Computed values

hexagonal Hf2AsP in No. 194 / WC (remark: doubtful: it includes the strain energy of another functional's geometry) / formation energy from the elements -1.27 eV/atom
monoclinic Pb3Mg2S3Se2 in No. 8, neutral S vacancy (VS) (site 1 of 3), 30-atom supercell, referenced to the pure elements / MS2 (remark: doubtful: it includes the strain energy of another functional's geometry) / formation enthalpy 2.79 eV
Hf5ZrZn2P2 in Cm / PET-OMAD-S (machine-learned potential) / transverse elastic wave velocity in the polycrystal 2.223 km s⁻¹ / θ_D from elastic constants 278.4 K
Fe4Pt in I4/m / r2SCAN meta-GGA / magnetization M 2.38 μB per atom